Calculated properties

MnRuRhGe (#129), double counting: fixed, kelvin: 600 / PBEsol+DMFT at 600 K with a fixed double counting, paramagnetic / DMFT bandgap Eg in the PM phase: 0.0 eV / maximum single-axis long-lived local moment of the paramagnetic phase from DMFT: 3.7 μ_B / largest DMFT instantaneous local moment m_inst along the spin quantisation axis: 3.82 μ_B